## SnGe₄Te₅ (space group Immm), (103) surface plane, GeTe-terminated, with GeTe and SnTe beneath
r2SCAN+rVV10 results
perpendicular relaxation of the outermost germanium atoms away from the slab's central plane: -0.28 Å
perpendicular relaxation of the outermost tellurium atoms away from the slab's central plane: -0.03 Å

## SrTa₂O₆ (space group C2/m), (10-1) surface plane, O-terminated, with O and Ta beneath
r2SCAN meta-GGA results
perpendicular relaxation of the outermost oxygen atoms away from the slab's central plane: -0.02 Å

## La₃Pd₂CuIn₃ (space group P-62m), (11-21) surface plane, terminated by 2 Pd, with 2 La beneath and, on the other side, CuIn-terminated, with La beneath
r2SCAN meta-GGA results
mean specific surface energy: 0.97 J/m^2
directionally averaged mean tensile surface stress f: 1.0 N/m

## orthorhombic Sr₂Si (space group Pnma), Er dopant on a Sr site (Er_Sr), Wyckoff 4c, x = 0.15, y = 0.25, z = 0.58, in the chemical potential limit that most favors the defect
r2SCAN with HSE06 band edges results
remark: further charges may be stable
defect formation energy at mid-gap: -0.02 eV

## monoclinic ZrO₂, Pt diffusing interstitially, doubly positive
r2SCAN meta-GGA results
remark: this method missed its lab check
activation energy for migration along [1 0 1]: 3.71 eV

## C₁₆H₁₂N₂O₈ (space group P-1), Cl dopant on an O site (Cl_O), on the 2i (0.31, 0.17, 0.72) site
HSE06 hybrid DFT results
ε(+/0) − Ev: 0.94 eV
Ec − ε(+/0): 2.30 eV

## Sc₄PdPt₂ (space group R-3m), (01-12) surface plane, terminated by half a layer of Pd, with 2 Sc beneath
r2SCAN meta-GGA results
WF: 3.14 eV

## Te0.627S0.373 (space group P3121), random alloy
r2SCAN+rVV10 results
average first-neighbour Te–Te interatomic distance: 2.81 Å
⟨dNN(Te–S)⟩: 2.48 Å
average first-neighbour S–S interatomic distance: 2.07 Å

## GaN, Cd–Ca defect pair (Cd_Ga–Ca_Ga)
r2SCAN meta-GGA results
ε(+/0) − Ev: -0.17 eV
ε(0/−) − Ev: 0.17 eV
ε(−/2−) − Ev: 0.91 eV

## CdAs2 (space group I4122), O on As's site, in the growth that favours it most
r2SCAN+rVV10 with HSE06 band edges results
remark: further charges may be stable
defect formation energy at mid-gap: 1.53 eV

## Gd₄Zr₃O₁₂ (space group P-1), (1-20) surface plane, O-terminated, with O and 2 O beneath, from the bulk band edges
HSE06 hybrid DFT results
ionization potential: 7.09 eV

## AgCuGeSe₃ (space group Cc), Cu monovacancy (V_Cu)
r2SCAN with HSE06 band edges results
ε(0/−) − Ev: 0.16 eV
Ec − ε(0/−): 0.29 eV

## β-Ta₂N, dilute-limit Se incorporation
r2SCAN meta-GGA results
remark: it replaces Ta
solution energy at the solubility limit: 4.02 eV
volume change: 5.3 Å³ per solute atom

## Cs2KRh(CN)6 (space group P21/c)
r2SCAN meta-GGA results
ΔHf: -0.28 eV/atom

## C₂₀H₂₆O₁₆Zn₂ (space group P-1), (100) surface plane, Zn-terminated, with O beneath
r2SCAN+rVV10 results
perpendicular relaxation of the outermost zinc atoms away from the slab's central plane: -0.47 Å

## rock salt BaSe, (210) surface plane, BaSe-terminated, with BaSe beneath, from the bulk band edges
r2SCAN+rVV10 results
ionization potential: 4.63 eV
experiment: BaSe (cubic, Fm-3m): ionisation energy 4.7 eV (298 K, photoelectric threshold)

## bixbyite In2O3 (space group Ia-3), Mo on In's site next to interstitial H
r2SCAN meta-GGA results
pairing energy (Mo_In••• + Hᵢ• → (Mo_In–Hᵢ)••••, positive if bound): -0.87 eV
pairing energy (Mo_In•• + Hᵢ• → (Mo_In–Hᵢ)•••, positive if bound): -0.59 eV
pairing energy (Mo_In• + Hᵢ• → (Mo_In–Hᵢ)••, positive if bound): -0.27 eV

## Co₂Mn₀.₇₅Hf₀.₂₅Sn (space group Fm-3m), random substitutional alloy
r2SCAN meta-GGA results
⟨dNN(Co–Mn)⟩: 2.60 Å
⟨dNN(Co–Hf)⟩: 2.63 Å

## β-Si₃N₄, K diffusing interstitially, singly positive
r2SCAN meta-GGA results
migration barrier Em in the [0 0 1] direction: 0.10 eV

## SrCuAs (space group P6₃/mmc), As monovacancy (V_As), under the most favorable growth conditions for the defect
r2SCAN with HSE06 band edges results
remark: further charges may be stable
energy of formation for net charge +2 with the electron chemical potential at the VBM: 2.99 eV
energy of formation for net charge +1 with the electron chemical potential at the VBM: 2.22 eV
energy of formation for net charge 0 with the electron chemical potential at the VBM: 2.73 eV

## AuV2S4 (space group Imm2), (031) surface, ending in S over Au, S and V, from the bulk band edges
r2SCAN meta-GGA results
ionization potential: 5.67 eV

## ZnP2S6 (space group C2/c), In on Zn's site, in the growth that favours it most
r2SCAN with HSE06 band edges results
remark: further charges may be stable
energy of formation for net charge +1 with the electron chemical potential at the VBM: -0.72 eV
energy of formation for net charge 0 with the electron chemical potential at the VBM: 1.22 eV
energy of formation for net charge -1 with the electron chemical potential at the VBM: 2.97 eV
energy of formation for net charge -2 with the electron chemical potential at the VBM: 5.30 eV
energy of formation for net charge -3 with the electron chemical potential at the VBM: 7.19 eV

## Ir₃Si₄ (space group Pnma), (001) surface plane, Ir-terminated, with Si and IrSi beneath
r2SCAN meta-GGA results
average surface stress (fxx + fyy)/2 (positive in tension): 1.0 N/m

## AgCd2InSe4 (space group I-42m), Sm on Cd's site, in the growth that favours it most
r2SCAN+rVV10 with HSE06 band edges results
energy of formation for net charge +1 with the electron chemical potential at the VBM: 0.49 eV
energy of formation for net charge 0 with the electron chemical potential at the VBM: 1.67 eV